DFT results

Calculations on Fe4Co3Pt (#123) with PET-OMat-S (machine-learned potential) yield a ΔHf of -0.06 eV/atom.